DFT results

H-terminated Si(100)-(2×1) with one H per dimer atom, reaction Si-H* + Al(iBu)3 → Si-Al(iBu)2* + isobutane (ligand exchange on a hydrogen-ended surface), 1.18 nm² surface cell
functional: r²SCAN+rVV10
remark: crowded by its periodic images
TS bond length of the new H-C bond: 1.61 Å
TS bond length of the new Al-Si bond: 2.69 Å
TS bond length of the scissile Si-H bond: 1.84 Å
TS bond length of the scissile Al-C bond: 2.14 Å
lower bound on the imaginary frequency of the transition state: 1065 cm^-1